Simulation summary

CH₃CH₂I* → C₂H₅* + I* on Ru(0001) at a MeCp precoverage of 1.9 nm⁻² (lateral cell area: 1.59 nm²) was studied in rev-vdW-DF2 (remark: this method missed its lab check on clean surfaces' barriers; any barrier to entering the layer is left out; further bonds break past the saddle), where its E_a,app (from the gas-phase reactant) equals -1.10 eV. the dissociation step *Mo(C₆H₆)₂ → *Mo(C₆H₆) + *C₆H₆ on O/Mo(110) with 11.4 O atoms per nm² already on the surface (lateral cell area: 1.75 nm²) was studied in r²SCAN+rVV10//rev-vdW-DF2 (remark: the same calculation in rev-vdW-DF2 missed its lab check on clean surfaces' barriers; the layer has a lower arrangement that the search missed; the path may rise further; only an estimate, as no saddle converged), where its E_a,app (from the gas-phase reactant) equals -1.47 eV.